Computed values

nickel disilicide [Fm-3m, cubic], Pt on the Ni site, rich limits set by the pure elements or spontaneous vacancies, ignoring other compounds
functional: PBEsol on r2SCAN geometries
remark: not checked against measurements
solution energy of Pt under Ni-rich conditions, relative to bulk Pt: 0.12 eV
solution energy of Pt under Si-rich conditions, relative to bulk Pt: -1.24 eV

bare (0001) face of beta-Si₃N₄, C atom (bonded to 2 H, N and C; C-N 1.46 Å, C-C 1.53 Å; one of 3 alike) of intact adsorbed Hf(NEtMe)4, coverage 0.67 per nm²
functional: PBEsol ΔSCF on r2SCAN+rVV10 geometries
remark: not checked against measurements; the surface is metastable, as it has a lower form; partly dissociated, with a bond stretched by over 18%
C 1s core-level shift with respect to C bound to 2 H, N and C in gaseous TEMAH: 0.45 eV

bare Ge(100) showing the p(2×2) buckled-dimer structure, reaction MgCp2 → Mg(C5H5)* + C5H5* (dissociative adsorption), 1.28 nm² cell
functional: r2SCAN+rVV10
ZPE correction to the forward barrier from an intermediate: -0.04 eV
ZPE correction to the apparent activation barrier, measured from the separated reactants: -0.03 eV
zero-point energy correction to the adsorption energy before reaction: 0.02 eV
ZPE contribution to the overall reaction energy, from the separated reactants to the product: -0.02 eV

Al(Me-amd)I2* → Al(Me-amd)I* + I* on the Al/Ir-terminated IrAl(110) surface, Me-amd: N,N'-dimethylacetamidinate
functional: rev-vdW-DF2
remark: this method missed its lab check; the barrier may be too low, as DFT didn't follow the whole path
apparent activation barrier, referenced to the gas-phase reactant: -2.52 eV

amorphous In-Ga-Zn oxide (In:Ga:Zn = 1:1:2), defect-free
functional: r2SCAN
remark: such values missed their lab check; a learned potential made the glass
per-sample mean magnitude of the ¹⁷O nuclear quadrupole coupling constant C_Q, averaged across 8 quenched samples: 3.51 MHz
mean absolute C_Q(¹⁷O), min. of 8 quenched samples: 3.29 MHz
largest site-averaged ¹⁷O C_Q magnitude among 8 quenched models: 3.67 MHz
1σ sample-to-sample spread in the mean absolute ¹⁷O quadrupolar coupling constant C_Q across 8 quenched samples: 0.11 MHz
average absolute ⁶⁷Zn quadrupole coupling constant C_Q over 8 quenched models: 22.4 MHz
mean size of the quadrupole coupling C_Q of ⁶⁷Zn, lowest of 8 quenched samples: 20.1 MHz

monoclinic As2Se3 [P21/c], Ag on As's site, on the 4e site with 3 Se neighbours at a mean 2.42 Å
functional: r2SCAN+rVV10 with HSE06 band edges
remark: less sure for a partly filled d or f shell
(2+/0) charge transition level above the VBM: 0.51 eV
(2+/0) charge transition level below the CBM: 1.48 eV

clean copper (100) surface, ordered monolayer of the amine C10H6F17N (R-NH2 → RNH2*, R = 1H,1H,2H,2H-perfluorodecyl), 2.63 molecules per nm², 1 per cell
functional: rev-vdW-DF2
remark: this kind of calculation missed its lab check; such tilts were far too large
chain tilt θt away from the perpendicular to the surface: 51 degrees

CH3CH(CH3)NC(CH2)NCH(CH3)CH3 adsorbed on Co/Si-terminated CoSi2(110)
functional: RPBE//rev-vdW-DF2
remark: the same calculation in rev-vdW-DF2 missed its lab check
formation energy referenced to gas-phase CH₄, NH₃ and H₂: 9.50 eV

amorphous phase of In-Ga-Zn-O with 3:2:1 cation stoichiometry, Zn atom (bonded to 4 O; 3.46 Å from the defect) at interstitial H (charge -1; as H on metal; nearest metals Ga at 1.6 Å, Ga at 2.9 Å, In at 3.0 Å, Zn at 3.5 Å and Ga at 3.5 Å)
functional: HSE06 on r2SCAN geometries
remark: such values missed their lab check; a learned potential made the glass; usually not the lowest form at this charge
⁶⁷Zn quadrupolar coupling constant C_Q: 33.5 MHz

NH₂NH adsorbed on PF₃-precovered Mo(110) with 3.6 PF₃ per nm², 1.12 nm² cell
functional: r2SCAN+rVV10//rev-vdW-DF2
remark: the same calculation in rev-vdW-DF2 missed its lab check on clean surfaces
formation energy referenced to gas-phase NH₃ and H₂: -0.64 eV
ΔΔE_ads vs. clean surface (positive = weaker binding): -0.29 eV

bare a-Al₂O₃, reacted BCl3 (split into BCl2 (on Al and O) and Cl (on Al)), coverage 0.90 per nm²
functional: r2SCAN on r2SCAN+rVV10 geometries
remark: one small patch, and a learned potential made the glass; other products may be lower
ΔE_vac (adsorbate-covered minus adsorbate-free surface): 0.33 eV

gas-phase ion-pair formation e⁻ + MoF5(SMe) → MoF5⁻ + SMe⁺ (rearranged) + e⁻
functional: B2GP-PLYP-D3(BJ)//ωB97X-D3(BJ)
remark: not checked against measurements
thermodynamic threshold energy at 0 K: 6.28 eV

bare rutile TiO2(110), surface Ti atom (bonded to 5 O, and to O of the adsorbate; 1.3 Å below the adsorbate-free surface's top heavy atom; one of 2 alike) beside reacted hexafluoroacetylacetone (enol) (split into C5HF6O2 (on Ti) and H (on O)), coverage 0.87 per nm²
functional: r2SCAN ΔSCF on r2SCAN+rVV10 geometries
remark: its lab check passed, but had no case like this; its calibration, in a metal, may not carry over; other products may be lower; less sure, as electrons probably drifted into a level that the hole pulls down; less sure for a transition metal in a compound
binding energy Eb of the titanium 2p3/2 level with respect to the vacuum level of the surface without adsorbates (calibrated to one measured line): 463.93 eV

a Ge vacancy near the interface of SiO2 on relaxed Si0.25Ge0.75(001), 2.1 Å into the Si0.25Ge0.75 from interface 2, at a site bonded to 2 Ge + 2 Si
functional: HSE06
remark: one site in one model; the carrier is trapped on other atoms nearby; not converged with the cell's size; this method missed its lab check
ε(-1/-2) − E_VBM, a-SiO₂: 4.92 eV
EC − Et (-1/-2, a-SiO₂): 2.55 eV

porous organosilicate glass (SiCOH) with two methyl groups to three Si (modelled as Si27C18O45H54), reaction Si-O + CH3OH → Si-OCH3 + H-O of one molecule with one Si-O bond, at one 1.63 Å bond picked for a low product, with the attacked Si bonded to 3 O and 1 C, and the leaving O to 2 Si at an angle of 138° to the bond
functional: PBE0-D3(BJ) on r2SCAN+rVV10 geometries
remark: barely checked against measurements; the glass is a bond-switching model; probably about 0.2 eV too low, to judge by coupled cluster on molecules; the highest of 2 saddles; a higher saddle may lie on the way
barrier height ΔE‡ relative to the infinitely separated molecule and glass: 1.20 eV
ETS − E(lowest state of the molecule beside the bond): 1.60 eV

the reaction CH2CHCH* → CH2CCH* + H* on Al-terminated Ni2Al3(10-11)
functional: RPBE//rev-vdW-DF2
remark: not checked against measurements
ΔEr (each adsorbed species calculated separately): 0.07 eV

β-gallium sesquioxide [C2/m, monoclinic], Zn on the Ga site next to Li on the Ga site, in its lowest form at each charge
functional: r2SCAN
remark: the pair may not be bound; the supercell may bias an open shell's anisotropy; not checked against measurements
formation energy shift per percent of tensile biaxial (001) strain, q = -2, at EF = EV: -109 meV/%
strain derivative of the defect formation energy under uniaxial tension along [100], charge state -2, Fermi level at the VBM: -34 meV/%

titanium monoaluminide [P4/mmm, tetragonal], L10 structure, in tension along [110], other stresses relaxed
functional: RPBE
remark: the same calculation in r2SCAN missed its lab check; in r2SCAN an instability sets in before the peak
theoretical tensile strength, taken at the first true-stress peak: 9.68 GPa

single N₂ molecule on a pristine free-standing InSe monolayer, at the transition state for passing through
functional: r2SCAN+rVV10
remark: bonds of the sheet break open
center-of-mass distance from the midplane of the sheet: 2.96 angstrom
acute angle between the molecular axis and the normal to the sheet: 19 degrees
Bader charge of the molecule: -0.23 e
minimum N(molecule)–In(membrane) separation: 2.35 angstrom
d(N–N) in the molecule: 1.116 angstrom
guest-induced pore widening (mean lateral shift of the nearest atoms away from the guest): 0.88 angstrom

amorphous indium-zinc oxide (5:1 In:Zn), O atom (bonded to 3 In; 3.52 Å from the defect) at an O vacancy holding one H (charge +1; as H on metal; the missing O was bonded to 3 In; nearest metals In at 2.0 Å, In at 2.0 Å, In at 2.2 Å, Zn at 3.3 Å and In at 3.6 Å)
functional: LAK on r2SCAN geometries
remark: such values missed their lab check; a learned potential made the glass
¹⁷O NMR quadrupolar coupling parameter C_Q: 3.13 MHz

rhenium [P6₃/mmc, hexagonal], isolated 0.67 nm thick (0001) slab, 3 atomic layers
functional: r2SCAN
remark: this method missed its lab check on elements' work functions
Φ: 5.10 eV

H_fcc/Ru(0001) at θ_H = 1, N atom (bonded to 2 C and Si) of intact adsorbed SiH3(NMe2), coverage 0.99 per nm²
functional: r2SCAN+rVV10
N-C bond distance: 1.46 angstrom
N-Si bond distance: 1.76 angstrom
vertical distance above the highest heavy atom of the adsorbate-free surface: 2.7 angstrom

a-MgAl₂O₄, reaction Mg-O + HF → Mg-F + H-O of one molecule with one Mg-O bond, at one 2.01 Å bond picked for a low transition state, with the attacked Mg bonded to 5 O, and the leaving O to 2 Al and 1 Mg at angles of 98° and 151° to the bond
functional: transition-state theory on r2SCAN+rVV10
remark: not checked against measurements; a learned potential made the glass; other bonds change too; the search is unsure in glasses with a metal; the attacked bond doesn't fully break; no tunnelling or back reaction
log10 of the reaction rate per bond in s⁻¹ at 400 °C, in equilibrium with the gas at 1 bar: 8.7
log10 of the reaction rate per bond in s⁻¹ at 900 °C, in equilibrium with the gas at 1 bar: 7.3

Si2N2O [Cmc21], Sc on Si's site, in its lowest form at each charge
functional: r2SCAN
remark: not checked against measurements
relaxation volume for q = -1, EF at the VBM: 15.5 Å^3
trace of the relaxation volume tensor for q = -1, EF at the CBM: 4.8 Å^3
formation energy shift per percent of tensile biaxial (001) strain, q = -1, at EF = EV: -246 meV/%
strain derivative of the defect formation energy under uniaxial tension along [100], charge state -1, Fermi level at the VBM: -140 meV/%

zirconium(IV) silicate [I4₁/amd, tetragonal], La on the Zr site next to La on the Zr site, charge -1, spin 1/2, about Cs symmetry, nucleus: La with 8 O at 2.29 to 2.53 Å, part of the defect, 2.41 Å from the atom with the most spin
functional: PBEsol on HSE06 geometries
remark: the isotropic part lacks core polarization
isotropic part of the ¹³⁹La hyperfine tensor: -25.3 MHz
anisotropic ¹³⁹La hyperfine coupling constant b (A∥ = a + 2b): 45.3 MHz

hydroxylated monoclinic HfO₂(-111) slab carrying 2.3 bridging and 2.3 terminal OH groups per square nanometer, band of the Hf-O stretch of O bonded to Hf and Mo (mixed with the antisymmetric Hf-O stretch of O bonded to three Hf and Mo; the higher in wavenumber of 2 such; 2 modes per cell) at the reacting site after the step O-H* + O-MoO2Cl* → (O)2MoO2* + HCl (earlier: MoO2Cl2 binds at O-H and loses Cl as HCl), 1.3 nm² cell
functional: r2SCAN+rVV10
remark: such values missed their lab check in r2SCAN+rVV10; other bonds also changed, which the equation doesn't show; the product may have lower forms; less sure, as it couples to atoms that were held
harmonic vibrational frequency (intensity-weighted average): 533 cm⁻¹
harmonic wavenumber with deuterium substituted for hydrogen: 533 cm⁻¹

gaseous Hf(SiH3)(NMe2)3, name: tris(dimethylamido)(silyl)hafnium
functional: binary-encounter-Bethe (BEB) theory on Hartree-Fock orbitals with an ωB97M-V threshold
remark: not checked against measurements
total ionization cross section at an incident electron energy of 70 eV: 31.5 Å²
total ionization cross section at an incident electron energy of 100 eV: 30.5 Å²
total ionization cross section at an incident electron energy of 200 eV: 24.1 Å²
total ionization cross section at an incident electron energy of 500 eV: 14.0 Å²
total ionization cross section at an incident electron energy of 1000 eV: 8.49 Å²

moly disilicide [I4/mmm, tetragonal], interstitial P (Pᵢ) diffusion, on the way P takes a site of Si and pushes that atom out
functional: r2SCAN
remark: not checked against measurements
Em (3D diffusion, without ZPE): 1.42 eV
migration energy for three-dimensional diffusion including zero-point energy: 1.40 eV

layered hexagonal (held flat) AlN with Mg on 16.7% of the cation sites and Zr on 16.7% of the cation sites, clamped to the wurtzite phase's (0001) plane at -3% biaxial strain, one quasi-random Al32Mg8Zr8N48 cell
functional: r2SCAN+rVV10
remark: the same calculation in HSE06 missed its lab check
calculated bandgap (counting any defect levels): 1.4 eV

bare WC(0001), ending in W, ordered monolayer of the phosphonic acid C8H19O3P (R-PO(OH)2 → RPO3H* + ½ H2, R = octyl), 4.55 molecules per nm², 1 per cell
functional: BEEF-vdW on rev-vdW-DF2 geometries
remark: this kind of calculation missed its lab check; such changes were mostly too negative
work function shift relative to the uncoated surface: -2.79 eV

NiCl on δ-Ni₂Si(100) in the b < a < c setting, Ni-terminated, precovered with N(CH₃)₂ (3.8 nm⁻²), 1.05 nm² cell
functional: r2SCAN+rVV10//rev-vdW-DF2
remark: the same calculation in rev-vdW-DF2 missed its lab check on clean surfaces; the layer rearranges into a higher form than its reference, and a lower one may exist
formation energy (reference species: Ni(s), HCl(g), H₂(g)): -1.56 eV
ΔΔE_ads vs. clean surface (positive = weaker binding): -0.11 eV

Ge on Si's site near the interface of pseudomorphic Si0.5Ge0.5 on Si(001), 2.0 Å into the Si from interface 1, at a site bonded to 4 Si
functional: r2SCAN
remark: one site in one model; shallow levels aren't counted
charge state stable throughout the band gap of Si₀.₅Ge₀.₅: 0.00 e